{"compound": "Co(CO)3(NO) on the Co-precovered (20.5 atoms nm⁻²), Co/Si-terminated CoSi(100) surface", "system": "1.17 nm² cell", "method": "optB88-vdW//rev-vdW-DF2", "remark": "the same calculation in rev-vdW-DF2 missed its lab check on clean surfaces; an adsorbed state may be short-lived; it may split as it lands", "adsorption energy (negative if bound) [eV]": -3.62}
{"compound": "(100) ScF3 at the fivefold site", "system": "reaction Sc* + 3 F* + 3 HBr(g) → Sc vacancy + ScBr3(g) + 3 HF(g) at a top Sc atom (originally bonded to 5 F), 1.62 nm² cell", "method": "r²SCAN+rVV10", "remark": "this method missed its lab check on which materials etch; the vacancy's form may be peculiar to r2SCAN+rVV10", "overall reaction energy per atom removed [eV]": 5.70}
{"compound": "GaMe3 adsorbed on Si(111), with one H on each top Si atom", "system": "coverage 0.87 per nm², intact", "method": "r²SCAN+rVV10", "deformation energy of the surface [eV]": 0.01, "deformation energy of the adsorbate [eV]": 0.02, "interaction energy of the deformed adsorbate and surface [eV]": -0.40, "nonlocal dispersion term of the adsorption energy [eV]": -0.25}
{"compound": "perovskite BaTiO3 with 1 N and 1 F both substituting for O per 8 formula units", "system": "lowest arrangement found, stress-free, space group Cm, pseudocubic axes a ≤ b ≤ c", "method": "LDA", "remark": "the same calculation in PBEsol on the r2SCAN+rVV10 structure missed its lab check", "optical permittivity along a": 6.43, "optical permittivity along b": 6.43, "optical permittivity along c": 5.97}
{"compound": "amorphous InGaZnO4", "system": "O atom (bonded to 2 In and 1 Zn; 3.27 Å from the defect) at an O vacancy holding two H (charge 0; as two H on metals; the missing O was bonded to 2 In and 1 Ga; nearest metals In at 2.0 Å, Ga at 2.0 Å, In at 2.9 Å, Ga at 3.6 Å and Ga at 3.9 Å)", "method": "HSE06 on r²SCAN geometries", "remark": "such values missed their lab check; a learned potential made the glass; includes a lasting rearrangement of the glass", "quadrupole coupling C_Q of ¹⁷O [MHz]": 5.29}
{"compound": "chain-C6 adsorbed on Si-terminated NiSi2(111)", "system": "chain-C6: a chain of bare carbon atoms", "method": "optB88-vdW//rev-vdW-DF2", "remark": "the same calculation in rev-vdW-DF2 missed its lab check; the surface itself rearranges", "formation energy (against CH4(g) and H2(g)) [eV]": 11.76}
{"compound": "Ga vacancy near the interface of Al2O3 on GaN(0001)", "system": "6.1 Å into the GaN from interface 1, the Ga face, (0001), of GaN against Al2O3, at a site bonded to 4 N", "method": "r2SCAN", "remark": "one site in one model; the same calculation in HSE06 missed its lab check", "effective correlation energy U (charge -1) [eV]": 0.40, "effective correlation energy U (charge -2) [eV]": 0.37}
{"compound": "LaIn3", "space_group": "#221", "system": "r2SCAN structure", "method": "PBEsol + Boltzmann transport with a constant relaxation time", "remark": "the same calculation in r2SCAN missed its lab check on Hall coefficients for a constant mean free path; the mean Hall coefficient's sign depends on the scattering that is assumed", "ordinary weak-field Hall coefficient at 295 K (negative if electron-like) [×10⁻¹⁰ m³/C]": -3.05}
{"compound": "the gas-phase reaction Co(Me-amd)2 → Co(CH3NC(CH3)N)(Me-amd) + CH3", "system": "Me-amd: N,N'-dimethylacetamidinate", "method": "r²SCAN+rVV10//PBE0-D3(BJ)", "remark": "not checked against measurements; a ground state's spin is unsure", "reaction enthalpy at 298 K [kJ/mol]": 242.7}
{"compound": "amorphous Ga-Zn oxide (Ga:Zn = 5:1)", "system": "Ga atom (bonded to 4 O; 3.75 Å from the defect) at an O vacancy holding two H (charge +2; as one H on metal and a hydroxyl; the missing O was bonded to 3 Ga; nearest metals Ga at 1.8 Å, Ga at 1.9 Å, Ga at 2.2 Å, Ga at 3.4 Å and Ga at 3.7 Å)", "method": "r2SCAN", "remark": "not checked against measurements; a learned potential made the glass; without the cell's charged background, about 0.2 eV higher per unit of positive charge; with the core hole its sign may differ", "initial-state Ga 1s binding-energy shift (relative to its element's mean in the defect-free film) [eV]": 0.51, "initial-state Ga 1s binding-energy shift (relative to the same atom without the defect) [eV]": 0.17}
{"compound": "Mo substituting for one Si atom at a depth of 2.1 Å in Sc-terminated ScSi(010)", "system": "axes c < a < b, Mo relaxes off the site", "method": "r²SCAN+rVV10 on rescaled rev-vdW-DF2 geometries", "remark": "the same calculation in rev-vdW-DF2 missed its lab check on pure metals; a host atom moved far off its site", "substitution energy (Mo taken from solid Mo, Si returned to solid Si) [eV]": 2.85, "segregation energy (from the like site 5.4 Å deep, negative if this site is favored) [eV]": -0.62}
{"compound": "LuSi", "space_group": "#63", "system": "r2SCAN structure, axes c < a < b", "method": "r²SCAN + Boltzmann transport with a constant mean free path", "remark": "this method missed its lab check; so anisotropic that a polycrystal's value can lie far from the mean", "apparent carrier density from the size of the mean Hall coefficient at 295 K [×10²² cm⁻³]": 10.4, "Hall mobility at 295 K per nm of mean free path [cm²/(V s)]": 0.374}
{"compound": "gaseous CCl2Br2", "system": "name: dibromodichloromethane", "method": "PBE0-D3(BJ)//ωB97X-D3(BJ)", "remark": "not checked against measurements; the ion is at best metastable", "adiabatic ionization energy (the cation is rearranged) [eV]": 9.96}
{"compound": "aqueous equilibrium [Ce(NH2OH)(H2O)7]³⁺ ⇌ [Ce(NH2O)(H2O)6]²⁺ + H2O + H⁺", "system": "ligand, in any protonation state: hydroxylamine", "method": "ωB97M-V/SMD//B3LYP-D4 with no outer waters and a literature proton hydration energy", "remark": "this method missed its lab check; the method's mean absolute error on like measurements is 4.1 log units", "pKa at 25 °C": 3.7, "standard Gibbs energy of reaction at 25 °C [kJ/mol]": 21.2}
{"compound": "MFM capacitor at V = 0 (film: Pca21 HfO2 (001), both electrodes: Pt (111))", "system": "8 cation planes thick, fcc Pt strained to fit the film, abrupt single-domain model, polarization counted from cubic fluorite", "method": "LDA on r²SCAN+rVV10 geometries", "remark": "the same calculation in HSE06 missed its lab check; the electrode is strained by up to 6.2%; an electrode reconstructed", "electron barrier (interface that the polarization points away from) [eV]": 2.66, "electron barrier (interface that the polarization points toward) [eV]": 2.88, "hole barrier (interface that the polarization points away from) [eV]": 1.66, "hole barrier (interface that the polarization points toward) [eV]": 1.43}
{"compound": "ZrO2 in the monoclinic P21/c structure, Al content 6.25% of cation sites, oxygen-vacancy content 1.56% compensating and 1.56% uncompensated, per oxygen site", "system": "stress-free, one quasi-random Zr30Al2O62 cell", "method": "LDA", "remark": "not checked against measurements", "energy relative to the polar Pca21 phase [meV per formula unit]": -12.1}